Computed values

Task: estimate the DFT-PBE result for LaOs3Sn2 (P6/mmm).
Answer: density of states within about 0.2 eV of the Fermi level 1.176 states/eV per atom